Calculated properties

When Pd2NaRb3As2 in No. 6 is calculated with r2SCAN+rVV10, the magnetic moment is 0.06 μB/atom. We ran r2SCAN on Bi2CoSc5 in No. 55 and found that its magnetic moment is 0.01 μB/atom. We ran r2SCAN on AmCr2NaO8 in No. 119 and found that its magnetic moment is 0.50 μB/atom. When Mn8La7BaO24 in No. 221 is calculated with r2SCAN+U, the magnetic moment is 0.78 μB/atom.